DFT results

According to LC-ωPBE-D3(BJ)/SMD//B3LYP-D4, SiO<sub>2</sub> etching in water (cluster Si(OSiH<sub>3</sub>)<sub>2</sub>(OH)-OH, Si-O bond broken by 2 HF) (3 further explicit waters, etchant at 1 mol/L, its parts already together, associative path) (remark: this method missed its lab check) has a Gibbs energy change ΔG for forming the prereaction complex from the separated reactants at 25 °C of 27.8 kJ mol⁻¹, a relative Gibbs energy of TS1 (Si-F bond forming and H transfer, 25 °C, separated reactants taken as zero) of 66.1 kJ mol⁻¹, a G<sub>rel</sub> of the 1st intermediate (adduct, T = 25 °C, referenced to separated reactants) of 48.7 kJ mol⁻¹, a ΔG(separated reactants → adduct Int2) at 25 °C of 33.6 kJ mol⁻¹, a ΔG(TS3, Si–O cleavage) vs. separated reactants at 25 °C of 43.0 kJ mol⁻¹ and a ΔG of the product complex vs. separated reactants (25 °C) of 9.9 kJ mol⁻¹.

According to HSE06 ΔSCF on r2SCAN+rVV10 geometries, a C atom (in CH3AlCl; bonded to 3 H and Al) of the adsorbed product of the step O-H* + AlMe2Cl → O-AlMeCl* + CH4 on amorphous Ta2O5 with 4.7 OH per nm² (coverage 0.79 per nm²) (remark: its lab check passed, but had no case like this; one small patch, and a learned potential made the glass; the surface is metastable, as it has a lower form; the product may have lower forms) has a C 1s core-level binding energy (CLBE, from the surface's pre-adsorption vacuum level, aligned to one measured peak) of 287.64 eV.

At the LAK on r2SCAN geometries level, an H atom (neighbours Zn at 1.60 Å (which has 3 O), Zn at 1.69 Å (4 O); nearest O at 2.27 and 2.57 Å) at an O vacancy with one H 2.4 Å away (charge 0; as H on metal; the missing O was bonded to 2 In and 2 Zn; the metals nearest to the vacant site are In at 1.8 Å, In at 2.0 Å, In at 2.5 Å, Zn at 2.5 Å and Zn at 2.8 Å) in a-InGaZnO (In:Ga:Zn = 5:1:6) (remark: not checked against measurements; a learned potential made the glass; it may ionize in a larger cell; this form is never the stable one in HSE06) shows a ¹H Fermi contact hyperfine coupling of 62.7 MHz, a principal ¹H hyperfine coupling constant of least magnitude of 61.1 MHz, an A<sub>mid</sub>(¹H) (hyperfine principal value of intermediate magnitude) of 61.3 MHz and a largest-magnitude principal value of the ¹H hyperfine tensor of 65.7 MHz.

At the TASK level, an O vacancy near the interface of SiO2 on the polar faces of 4H-SiC (model 3) (2.7 Å into the amorphous SiO2 from interface 1, the Si face, (0001), of 4H-SiC against SiO2, at a site bonded to 2 Si) (remark: one site in one model; a metastable level in HSE06; the same calculation in HSE06 missed its lab check) shows an E<sub>t</sub> − E<sub>v</sub> (+2/+1), 4H-SiC of 0.74 eV.